Computed values

We ran PBE on a sheet of FeSe (remark: doubtful; without LO-TO splitting) and found that its highest-frequency Γ mode without LO–TO splitting is 326 cm⁻¹.

When Ba2ZrPbO6 [Fm-3m] is calculated with LAK (remark: doubtful: it includes the strain energy of another functional's geometry), the formation energy per atom is -2.83 eV per atom.